Simulation summary

Within HSE06 hybrid DFT, an O vacancy near the interface of amorphous HfO2 on amorphous InGa3Zn2O8 (0.2 Å into the amorphous HfO2 from interface 1, total charge +2, reaction: H in the O vacancy + H on a nearby anion → the vacancy + H2) (remark: one path at one site in one model; an end point may not be fully relaxed; the products have a lower arrangement; not checked against measurements) is found to have a reverse barrier of 0.40 eV.

Within HISS, a non-defective Si–O linkage near the a-SiO$_{2}$/a-InGaZnO$_{4}$ heterointerface (model 2) (2.1 Å into the amorphous SiO2 from interface 1, total charge 0, reaction: Si-O + a free H atom → Si• + H-O) (remark: one path at one site in one model; an end point may not be fully relaxed; a higher saddle may be missing; more than one step, with one saddle converged; the path dips below its end; not checked against measurements) is found to have a reverse barrier of 0.56 eV.

The etch step (*Si)GeI3 + H(g) → *Si• + GeHI3(g) (H• breaking the last Ge-Si back bond, from the Ge side) on H-terminated Si(111) with one H per top-layer Si atom (surface area of 1.15 nm² per cell) was studied in RPBE//r²SCAN+rVV10 (remark: r2SCAN+rVV10 missed its lab check on barriers; its electronic state is in doubt; semilocal DFT tends to lower or remove radicals' barriers), where its reverse barrier from the adsorbed products equals 1.46 eV and its overall energy barrier, desorption included (largest energy rise from any state to any later state) equals 0.28 eV.

Within RPBE//r²SCAN+rVV10, the etch step *IrBr2 + *Br → IrBr3(g) (the Ir is an adatom, and takes Br from the terrace) on Ir(111) with 1.0 Br per nm² on its terrace (1.02 nm² cell) (remark: not checked against measurements; a higher saddle may lie on the way; the product is barely a minimum) is found to have a reverse barrier from the adsorbed products of 0.01 eV.

The ligand transfer F* + CCl4 → Cl* + CFCl3, which hands Cl to a top Al atom (originally bonded to 3 O and 3 F) on fluorinated (0001)-oriented alpha-phase Al$_{2}$O$_{3}$, fluorine areal density 15.3×10¹⁴ cm⁻² (surface area of 1.37 nm² per cell) was studied in rev-vdW-DF2//r²SCAN+rVV10 (remark: r2SCAN+rVV10 missed its lab check on barriers; a lower path may exist; a surface atom is also pulled from its site; its electronic state is in doubt), where its activation energy of the reverse reaction, measured from an intermediate equals 0.38 eV.

The etch step *Hf + *OH + HF(g) + NH3(g) → *Hf-F + H2O(g) + NH3(g) (HF turning OH into H2O, with NH3 as the proton's relay) on aminated monoclinic HfO$_{2}$ (001), bearing 3.8 bridging NH$_{2}$ per nm² and 3.8 bridging OH per nm² (surface area of 1.06 nm² per cell) was studied in RPBE//r²SCAN+rVV10 (remark: not checked against measurements; other bonds change too; the barrier may be largely the molecule's release from another site; the surface is metastable, as it has a lower form), where its reverse barrier from the adsorbed products equals 0.64 eV and its overall energy barrier, desorption included (largest energy rise from any state to any later state) equals 0.54 eV.

Within HSE06 hybrid DFT, a Ge dangling bond (backed by three O) near the interface of nitrided GeO2 on Ge(001) (5.1 Å into the amorphous GeO2 from interface 1, total charge 0, reaction: Ge• + H2 → Ge-H + H) (remark: one path at one site in one model; the end was held apart, and is no minimum; a doubtful saddle; no saddle lies above both ends; not checked against measurements) is found to have a reverse barrier of 0.00 eV.

Within HISS, a regular Si-Si bond near the interface of SiO2 on relaxed Si0.25Ge0.75(001) (0.7 Å into the Si0.25Ge0.75 from interface 2, total charge +1, reaction: Si-H-Si → Si-Si + H on a nearby anion) (remark: one path at one site in one model; the products have a lower arrangement; not checked against measurements) is found to have a reverse barrier of 1.60 eV and a reaction energy ΔE$_{r}$ (E$_{FS}$ − E$_{IS}$) of 0.52 eV.